Simulation summary

With PBEsol, we obtain for the Ti<sub>Mo</sub> defect (site 3 of 4) in Mo<sub>13</sub>Nb<sub>3</sub> (space group Pm-3m, no. 221) (1 of 26 replaced) an electronic density of states near the Fermi level (within about 0.4 eV) of 0.550 states/eV per atom. Calculations on the Cd<sub>Ga</sub> defect in GaPd<sub>3</sub>Ca<sub>2</sub>Ge<sub>4</sub> (space group P-4m2, no. 115) (1 of 4 replaced) with BEEF-vdW yield an electronic density of states near the Fermi level (within about 0.4 eV) of 0.403 states/eV per atom. Calculations on V<sub>2</sub>Ta<sub>3</sub>Ti<sub>3</sub>C<sub>4</sub> (space group P3m1, no. 156) with r²SCAN yield an electronic density of states near the Fermi level (within about 0.4 eV) of 0.544 states/eV per atom, a spin polarisation in the vicinity of the Fermi level of 23.38 % and a maximum spin magnetic moment on a single atom of 1.950 μ_B. With PBEsol, we obtain for the Se<sub>Te</sub> defect in a sheet of GeTe (25% Se doping) an electronic density of states near the Fermi level (within about 0.4 eV) of 0.001 states/eV per atom.